With DFT-r2SCAN, we obtain for PaVSiO6 [P312] a heat of formation of -3.16 eV atom⁻¹.